Calculated properties

formula, space group, system, experimental value, functional, remark, result
Ir2Ta2Ca, I4/mmm, Ir-193 Moessbauer spectrometry, -, DFT-r2SCAN, -, isomer shift against Ir metal (Ir) 2.84 mm/s
beta′-AgZn, Pm-3m, -, -, DFT-r2SCAN, -, interband ε2 (3 eV) 11; interband ε2 (5 eV) 3.1
AuPt2La2, P4/mbm, -, -, DFT-r2SCAN, -, width of hyperbolic range 0.00 eV; mean interband ε2 from 800 to 2500 nm 34
Pr3Mn2Sb3O14, R-3m, -, -, r2SCAN+U, 4f levels left out, energy above hull 0.0 meV/atom; density 6.41 g/cm³; net moment without 4f moments 0.00 μB per formula unit; formation energy with spin-orbit coupling -2.547 eV/atom
NiNTe, P21/c, -, -, r2SCAN+rVV10, -, reflectance (450 nm) 40 %; reflectance (550 nm) 33 %; reflectance (633 nm) 38 %; reflectance (650 nm) 38 %
In3Pd4CaBa2, P-4m2, -, -, DFT-r2SCAN, -, interband ε2 (3 eV) 7.8; interband ε2 (5 eV) 3.8
Rh3MnLa2P4, P-4m2, -, -, DFT-r2SCAN, -, volume 17.3 Å³ per atom
Zr3Sc2YN6, C2/m, -, -, DFT-r2SCAN, -, interband ε2 (3 eV) 2.2; interband ε2 (5 eV) 5.0
C14H16N14Zn, C2/m, -, -, r2SCAN+rVV10, -, "electrons per atom (filled shells, Zn 3d) 10; band centre from the valence band top (filled shells, Zn 3d) -4.55 eV; electrons per atom (filled shells, C 2p) 2.7; band centre from the valence band top (filled shells, C 2p) -5.67 eV; electrons per atom (filled shells, N 2p) 3.3; band centre from the valence band top (filled shells, N 2p) -4.72 eV"
SnNb4GeC2, P-6m2, -, -, DFT-r2SCAN, -, interband ε2 (0.5 eV) 49; interband ε2 (0.75 eV) 52; interband ε2 (1 eV) 45; interband ε2 (1.25 eV) 36; interband ε2 (1.5 eV) 22; interband ε2 (2 eV) 18
Bi3In2, P1, -, -, r2SCAN+rVV10, -, plasma frequency 3.93 eV; rms Fermi velocity 6.25 ×10⁵ m/s; resistivity times mean free path 21.5 ×10⁻¹⁶ Ω m²; lowest plasma frequency 3.53 eV; highest plasma frequency 4.50 eV; resistivity times mean free path along best axis 17.3 ×10⁻¹⁶ Ω m²
NaSr3Be3B3O9F4, R3m, -, -, DFT-r2SCAN, -, gap slope with pressure 73.2 meV/GPa; calculated gap slope with log volume -6.04 eV; calculated least direct gap slope with log volume -6.46 eV; hydrostatic bulk modulus 82.5 GPa
RuV2Ti, Immm, -, -, DFT-r2SCAN, -, colour CIELAB (L*) 82; colour CIELAB (a*) -2; colour CIELAB (b*) 0.00; colour CIELAB (C*) 2
Nb6CsS8, P-3, -, -, DFT-r2SCAN, -, volume 18.9 Å³ per atom
La2CuAlS5, Cmc21, -, -, DFT-r2SCAN, -, gap slope with pressure -30.3 meV/GPa; calculated gap slope with log volume 2.10 eV; calculated least direct gap slope with log volume 1.12 eV; hydrostatic bulk modulus 69.5 GPa
Au5Pd5Ba2, Pmmm, -, -, DFT-r2SCAN, -, colour CIELAB (L*) 78; colour CIELAB (a*) 1; colour CIELAB (b*) 0.00; colour CIELAB (C*) 1
GaInCa3, Cmcm, -, -, DFT-r2SCAN, -, bulk modulus 30 GPa
In2AgLa, Cmcm, -, -, DFT-r2SCAN, -, calculated band gap 0.00 eV
Ir2USi2, P4/nmm, -, "ordered moment = 0.1 μB (CaBe2Ge2 type, for U, neutron diffraction)", DFT-r2SCAN, -, largest spin moment within a sphere 2.17 μB
CaLa5Pt6, Immm, -, -, DFT-r2SCAN, -, states at Fermi level with spin-orbit coupling 0.54 per eV per atom; cohesive energy with spin-orbit coupling 5.45 eV/atom
SnAlRu2, P4/mmm, -, -, DFT-r2SCAN, -, colour CIELAB (L*) 70; colour CIELAB (a*) -6; colour CIELAB (b*) -5; colour CIELAB (C*) 8
Pd3MgSr2Sb4, P-4m2, -, -, DFT-r2SCAN, -, resistivity times mean free path along worst axis 46.8 ×10⁻¹⁶ Ω m²
NaPuWO8S, I-4, -, -, DFT-HSE06, -, calculated least direct gap 3.15 eV
orthorhombic EuF3, -, -, -, DFT-r2SCAN, -, site moments (Eu) 5.91 μB